formula & symmetry & case & functional & remark & calculated smallest direct gap [eV] & experiment \\
\hline
NaBeAs & P6$_3$/mmc, No. 194 & (11$\bar{2}$0)-oriented surface, 5.7 Å thick & LAK & - & 1.837 & - \\
HfZr$_2$Se$_6$ & R$\bar{3}$, No. 148 & atomically thin sheet, 3 monolayers & HSE06@PBE & - & 2.088 & - \\
PbSnS2 & Amm2 & (010) surface, 8.2 Å film & r²SCAN & doubtful & 1.536 & - \\
SrSbSe3 & R-3 & - & HSE06@PBE & - & 2.281 & - \\
wurtzite carborundum & - & (10$\bar{1}$0)-oriented surface, 5.4 Å film with H-terminated surfaces & RPBE & - & 3.519 & bulk SiC (cubic, F-43m): smallest direct gap 6.0 eV (300 K) \\
ScAlAs2 & R-3m & (11-20) surface, 3.8 Å film & optB86b-vdW & - & 1.091 & - \\
Na$_2$HgO$_2$ & I4/mmm, No. 139 & - & HSE06@PBE & - & 3.298 & - \\
AgBiS2 & R-3m & (11-20) surface, 8.0 Å film & GGA-PBEsol & - & 0.825 & - \\
tetragonal zirconium oxide & - & (1 0 0)-oriented surface, 7.2 Å thick & GLLB-SC & - & 6.569 & ZrO2 (tetragonal, P42/nmc): smallest direct gap 5.87 eV (film, nanostructure, 5 nm layers in Al2O3 nanolaminate, Al2O3 absorption subtracted, optical transmission and reflection) \\
TiSiC$_2$ & R3m, No. 160 & (11$\bar{2}$0)-oriented surface, 9.5 Å thick & HSE & - & 1.801 & - \\
K2MgH2F2 & I4/mmm & (001) surface, 6.6 Å film & HSE06@PBE & - & 4.762 & - \\
ordered MoS$_{1.5}$Se$_{0.5}$ & C2/m, No. 12 & atomically thin sheet, 2 monolayers & HSE06@PBE & - & 2.069 & - \\